| Compound | Case | Method | Height gain of the AlF after 592.42 fs [Å] | Height gain of the AlF after 621.84 fs [Å] |
|---|---|---|---|---|
| clean Al(110) + 8.9 F/nm² | recoil ejection of AlF from the surface, outward normal recoil on the AlF moiety as a whole, bridging ligands shared with neighbours included, surface coordination 7 Al-Al/1 F-Al, Al 4.31 Å down from the highest atom, 0.90 nm² surface cell, 0 K, 6.032 eV, one trajectory | r²SCAN molecular dynamics | 6.53 | 7.01 |